{"formula": "Ag2SnTe2", "sg": "C2/c, no. 15", "xc": "r²SCAN", "r2SCAN band gap without spin-orbit coupling [eV]": 0.40}
{"formula": "NaLiBaGeS4", "sg": "I-4, no. 82", "xc": "r²SCAN", "r2SCAN band gap without spin-orbit coupling [eV]": 2.85}
{"formula": "Sb2F7", "sg": "P2_1/m, no. 11", "xc": "r²SCAN", "r2SCAN band gap without spin-orbit coupling [eV]": 4.49}
{"formula": "C41H35FeNP2", "sg": "P1, no. 1", "xc": "r²SCAN", "r2SCAN band gap without spin-orbit coupling [eV]": 2.41}
{"formula": "zinc-blende beryllium selenide", "sg": "F-43m, no. 216", "measured": "band gap = 4.3 eV (adamantine, 300 K)", "xc": "r²SCAN", "r2SCAN band gap without spin-orbit coupling [eV]": 3.13}
{"formula": "LiLa2NbO6", "sg": "P2_1/c, no. 14", "xc": "r²SCAN", "r2SCAN band gap without spin-orbit coupling [eV]": 3.95}
{"formula": "C12H26Br2N2O2", "sg": "P-1, no. 2", "xc": "r²SCAN", "r2SCAN band gap without spin-orbit coupling [eV]": 5.58}
{"formula": "CsNaSb", "sg": "I4/mmm, no. 139", "xc": "r²SCAN", "r2SCAN band gap without spin-orbit coupling [eV]": 0.27}
{"formula": "Ba2Ag2SbP", "sg": "P-6m2, no. 187", "xc": "r²SCAN", "r2SCAN band gap without spin-orbit coupling [eV]": 0.23}
{"formula": "Cs2RbLuCl6", "sg": "Fm-3m, no. 225", "xc": "r²SCAN", "r2SCAN band gap without spin-orbit coupling [eV]": 5.87}
{"formula": "CaAl2As2O7", "sg": "R32, no. 155", "xc": "r²SCAN", "r2SCAN band gap without spin-orbit coupling [eV]": 4.69}
{"formula": "Tl2NpTa3O12", "sg": "R-3m, no. 166", "xc": "r²SCAN", "r2SCAN band gap without spin-orbit coupling [eV]": 0.90}
{"formula": "Cs2HI", "sg": "R-3m, no. 166", "xc": "r²SCAN", "r2SCAN band gap without spin-orbit coupling [eV]": 3.36}
{"formula": "C16H16O7", "sg": "Fdd2, no. 43", "xc": "r²SCAN", "r2SCAN band gap without spin-orbit coupling [eV]": 4.81}
{"formula": "K2NaLiSe2", "sg": "Ibam, no. 72", "xc": "r²SCAN", "r2SCAN band gap without spin-orbit coupling [eV]": 3.00}
{"formula": "sulvanite-type copper vanadium telluride", "sg": "P-43m, no. 215", "xc": "r²SCAN", "r2SCAN band gap without spin-orbit coupling [eV]": 0.74}
{"formula": "RbSeO2Cl", "sg": "P21/m", "xc": "r²SCAN", "r2SCAN band gap without spin-orbit coupling [eV]": 2.36}
{"formula": "BaMgBiH", "sg": "P3m1, no. 156", "xc": "r²SCAN", "r2SCAN band gap without spin-orbit coupling [eV]": 1.84}
{"formula": "gamma′-V2O5", "sg": "Pnma", "measured": "V2O5 (Pmmn): band gap = 2.3 eV", "xc": "r²SCAN", "r2SCAN band gap without spin-orbit coupling [eV]": 1.97}
{"formula": "C4H10N12O8", "sg": "C2/c, no. 15", "xc": "r²SCAN", "r2SCAN band gap without spin-orbit coupling [eV]": 3.38}
{"formula": "RbGaAs", "sg": "C2/m, no. 12", "xc": "r²SCAN", "r2SCAN band gap without spin-orbit coupling [eV]": 0.59}
{"formula": "barium metatitanate", "sg": "C222_1, no. 20", "measured": "BaTiO3 (P4mm): band gap = 3.25 eV", "xc": "r²SCAN", "r2SCAN band gap without spin-orbit coupling [eV]": 2.51}
{"formula": "NaTlGa2Cl8", "sg": "R-3, no. 148", "xc": "r²SCAN", "r2SCAN band gap without spin-orbit coupling [eV]": 5.36}
{"formula": "Rb2HfBrCl5", "sg": "I4mm, no. 107", "xc": "r²SCAN", "r2SCAN band gap without spin-orbit coupling [eV]": 4.07}
{"formula": "Li2US4", "sg": "Imma, no. 74", "xc": "r²SCAN", "r2SCAN band gap without spin-orbit coupling [eV]": 0.86}
{"formula": "RbBaAs3", "sg": "C2/m, no. 12", "xc": "r²SCAN", "r2SCAN band gap without spin-orbit coupling [eV]": 0.61}
{"formula": "zirconium selenite", "sg": "P-3m1, no. 164", "xc": "r²SCAN", "r2SCAN band gap without spin-orbit coupling [eV]": 4.44}
{"formula": "Cd3Tl2Sb3", "sg": "C2/m, no. 12", "xc": "r²SCAN", "r2SCAN band gap without spin-orbit coupling [eV]": 0.28}
{"formula": "NaGeCl3", "sg": "P2_1/c, no. 14", "xc": "r²SCAN", "r2SCAN band gap without spin-orbit coupling [eV]": 3.74}
{"formula": "BeSnF4", "sg": "P2_1/m, no. 11", "xc": "r²SCAN", "r2SCAN band gap without spin-orbit coupling [eV]": 4.89}
{"formula": "AgAl2OCl5", "sg": "Pbca, no. 61", "xc": "r²SCAN", "r2SCAN band gap without spin-orbit coupling [eV]": 3.98}
{"formula": "Rb5OBrCl2", "sg": "Immm, no. 71", "xc": "r²SCAN", "r2SCAN band gap without spin-orbit coupling [eV]": 1.12}